Computed values

Calculations on YZn12 (I4/mmm) with r2SCAN meta-GGA yield a maximum phonon energy of 35 meV.
Calculations on Re3N (P-6m2) with PBEsol + SOC yield a maximum phonon energy of 76 meV.
With r2SCAN meta-GGA, we obtain for B2 nickel monoaluminide (Pm-3m) a maximum phonon energy of 47 meV.
With r2SCAN meta-GGA, we obtain for TiCu2P2 (P-3m1) a maximum phonon energy of 48 meV.
Calculations on Ti2C (Fd-3m) with r2SCAN meta-GGA yield a maximum phonon energy of 90 meV.
Calculations on MoAl5 (P6322) with r2SCAN meta-GGA yield a maximum phonon energy of 52 meV.
With r2SCAN meta-GGA, we obtain for PdTi2S4 (C2/m) a maximum phonon energy of 48 meV.
With r2SCAN meta-GGA, we obtain for ScAu4 (I4/m) a maximum phonon energy of 28 meV.
With r2SCAN meta-GGA, we obtain for HoB2 (P6/mmm) a maximum phonon energy of 86 meV.
Calculations on pyrite-type copper diselenide with r2SCAN meta-GGA yield a maximum phonon energy of 34 meV.
Calculations on SrRh4As12 (Im-3) with r2SCAN meta-GGA yield a maximum phonon energy of 33 meV.
With r2SCAN meta-GGA, we obtain for A15 V3Rh a maximum phonon energy of 42 meV.
Calculations on Rb2Au3 (Immm) with PBEsol + SOC yield a maximum phonon energy of 19 meV.
With r2SCAN meta-GGA, we obtain for Rh6Sn5B2 (P-62m) a maximum phonon energy of 75 meV.
Calculations on Y4SiSe2S (P2/m) with r2SCAN meta-GGA yield a maximum phonon energy of 42 meV.
Calculations on Ni2Ga2Al (P-3m1) with r2SCAN meta-GGA yield a maximum phonon energy of 46 meV.